| Formula | Space group | Method | Remark | Elastic Debye temperature θD [K] |
|---|---|---|---|---|
| Pt1 Ru2 Ti1 | #123 | HSE06 | - | 465.9 |
| Pd1 Rb2 S2 | #71 | PBEsol | - | 225.6 |
| Al2 C2 Ca1 | #164 | PBEsol | - | 848.5 |
| Ag1 Ga2 Ge1 | #123 | r2SCAN | doubtful: it relaxed to a cell whose proportions differ from the given one's by over 8% | 100.3 |